Task: estimate the r²SCAN+U result for MgNiMn3O8 in R-3m, no. 166.
Answer: free path beyond which half of the heat is carried at 300 K by the Boltzmann equation in r2SCAN+U 63.2 nm and share of the heat-carrying phonons' scattering that is by four-phonon collisions at 300 K by the Boltzmann equation in r2SCAN+U 3.4 %

Task: estimate the r²SCAN result for Y3Si5 in P-62c, no. 190.
Answer: width of the hyperbolic range of photon energy 0.00 eV, chroma C* 4, lightness L* 78, redness a* 4, yellowness b* 2 and least plasma energy over polarisations 2.28 eV

Task: estimate the r²SCAN result for InSiO3 in P-31m.
Answer: energy of formation -2.4 eV/atom

Task: estimate the r²SCANh result for wurtz-stannite Li2CdGeS4 (remark: without LO-TO splitting).
Answer: top optical phonon 420 cm-1

Task: estimate the r²SCAN, for the best-conducting or the mean polarisation result for ThCoSn in P-62m, no. 189 (remark: above a zero of ε1 at 0.45 eV that is too damped to count).
Answer: energy of the lowest plasmon for the best-conducting or the mean polarisation 14.99 eV

Task: estimate the HSE06 result for Ca3Al2As4 in C2/c (temperature: 300).
Answer: lattice thermal conductivity along c at 300 K by the Boltzmann equation in HSE06 1.73 W/(m K)

Q: What does Boltzmann equation in r²SCAN give for Rb2Ba(CO3)2 in R-3m, no. 166?
A: The mean width of the phonons, as a share of their frequency, in r2SCAN at 300 K is 23.8 %.

Q: What does r²SCAN give for Rb2TiO3 in Cmce, no. 64?
A: The volume is 20 Å³/atom.